First-principles data

organosilicate glass (SiCOH) with CH3/Si = 1/3 (Si$_{30}$C$_{10}$O$_{55}$H$_{30}$ model), reaction Si-O + HBr → Si-Br + H-O of one molecule with one Si-O bond, at one 1.62 Å bond picked as typical, with the attacked Si bonded to 4 O, and the leaving O to 2 Si at an angle of 137° to the bond, before the molecule comes by r2SCAN+rVV10 (remark: the glass is a bond-switching model) -> QTAIM charge of the attacked Si center 3.27 e, Bader charge on the leaving O atom -1.63 e
amorphous SiOCN with 11% H (modelled as Si40O40N18C10H14), reaction Si-O + H2S → Si-SH + H-O of one molecule with one Si-O bond, at one 1.66 Å bond picked as typical, with the attacked Si bonded to 2 O, 1 N and 1 C, and the leaving O to 2 Si at an angle of 120° to the bond, with the molecule beside it, before it reacts by r2SCAN+rVV10 (remark: the glass is a bond-switching model) -> QTAIM charge of the attacked Si center 3.07 e, Bader charge on the leaving O atom -1.63 e, net atomic charge of the molecule's S from Bader analysis 0.10 e, Bader effective charge of the H atom that undergoes transfer -0.03 e
a-Si$_{2}$N$_{2}$O, reaction Si-N + HCl → Si-Cl + H-N of one molecule with one Si-N bond, at one 1.72 Å bond picked as typical, with the attacked Si bonded to 4 N, and the leaving N to 3 Si at angles of 118° and 128° to the bond, before the molecule comes by r2SCAN+rVV10 (remark: a learned potential made the glass) -> QTAIM charge of the attacked Si center 3.10 e, Bader charge on the leaving N atom -2.32 e
borosilicate glass with four B to 15 Si (modelled as Si30B8O72), reaction Si-O + NH3 → Si-NH2 + H-O of one molecule with one Si-O bond, at one 1.61 Å bond picked as typical, with the attacked Si bonded to 4 O, and the leaving O to 2 Si at an angle of 153° to the bond, at the transition state by r2SCAN+rVV10 (remark: the glass is a bond-switching model) -> QTAIM charge of the attacked Si center 3.22 e, Bader charge on the leaving O atom -1.51 e, net atomic charge of the molecule's N from Bader analysis -1.52 e, Bader effective charge of the H atom that undergoes transfer 0.59 e